Simulation summary

crystal & method & remark & valence-band offset (WSe$_{2}$ minus ZrS$_{2}$) [eV] \\
\hline
vertical ZrS$_{2}$/WSe$_{2}$ heterostructure of monolayers & r2SCAN+rVV10 with HSE06 band edges & this method failed a lab check: barrier for holes & 1.683 \\